According to DD-r2SCANH+SOC, monoclinic strontium aluminum tantalate (Sr2AlTaO6) (No. 12) has a theoretical energy gap of 6.25 eV. At the hybrid DFT (HSE06) level, tetragonal Pd2AuCu3 (No. 123) shows a density of electronic states g(E) within roughly 0.2 eV on either side of the Fermi level of 0.193 states/eV per atom. At the LMBJ level, orthorhombic Mg2ZnO3 (No. 71) (under uniaxial strain of -0.8% in the [001] direction) shows a theoretical energy gap of 4.92 eV. At the rev-vdW-DF2+U level, tetragonal Lu2CrO6 (No. 121) shows a hole effective mass mh* harmonically averaged over directions of 2.160 m_e. According to PET-OMat-S (machine-learned potential), trigonal B3P2Sb (No. 156) (+1.5% biaxial (0001) strain at constant perpendicular cell length) has a strain-induced change in total energy of 6.325 meV/atom and a half-trace of the in-plane stress tensor (compression negative) of 4.725 GPa. According to hybrid DFT (HSE06), rhombohedral Mg2Pt3As (No. 166) (in the Mg2Ni3As lattice) has a theoretical energy gap of 0.00 eV. At the mBEEF level, monoclinic MgCdSnSeS2 (No. 8) shows a hole effective mass mh* harmonically averaged over directions of 0.543 m_e. At the DFT (PBEsol) level, rhombohedral Rb3ScAl2Sb3H3 (No. 146) shows a Hill-averaged shear modulus GH of 11.22 GPa, a VRH Young's modulus of 29.13 GPa, a highest zone-center phonon frequency of the computed cell of 1566 1/cm, a RbScSbH–RbAlSbH mixing energy (P3m1 endmembers as reference) of 17.27 meV/atom, a Hill-averaged Poisson ratio of 0.298 and an isotropic aggregate VP of 3.275 km s⁻¹. At the mTASK level, trigonal lithium metaaluminate (LiAlO2) (No. 156) shows a theoretical energy gap of 9.13 eV. At the DFT (r2SCAN) level, MoO2 (Fm-3m) shows a largest local spin magnetic moment μ_spin of 1.458 μ_B. According to PET-MAD-S 1.6+D3(BJ) (machine-learned potential), monoclinic CdHg3O4 (No. 6) ((010) plane strained biaxially by +2%) has an atomic volume of 15.4 Å³/atom. According to DFT (r2SCAN), TaRuNi4 (F-43m) (remark: doubtful) has an isotropic aggregate VP of 5.971 km s⁻¹, a transverse elastic wave velocity in the polycrystal of 3.289 km s⁻¹ and a θD from the mean sound velocity of 477.3 K. At the DFT (r2SCAN) level, monoclinic LiPbCl3 (No. 6) shows a lowest ω_opt(Γ) (< 0 if imaginary) of 58.02 1/cm, a mean electronic dielectric constant ε∞ of 3.093 and an orientationally averaged refractive index in the long-wavelength limit of 1.759. According to r2SCAN+SOC, TiNbGe2As2 (P4mm) has a density of electronic states g(E) within roughly 0.4 eV on either side of the Fermi level of 0.286 states/eV per atom. According to hybrid DFT (HSE06), rhombohedral CsAcSeTe (No. 160) (-2.4% strain along the [0001] axis, no transverse cell relaxation) has a lowest ω_opt(Γ) (< 0 if imaginary) of 50.62 1/cm. At the DFT (PBEsol) level, Sr2ZnAl7 (P-4m2) shows a density of electronic states g(E) within roughly 0.2 eV on either side of the Fermi level of 0.225 states/eV per atom, a Hill-averaged shear modulus GH of 36.68 GPa, a VRH Young's modulus of 90.81 GPa, a c11 of 95.63 GPa, a c12 of 34.30 GPa and a c13 of 33.63 GPa.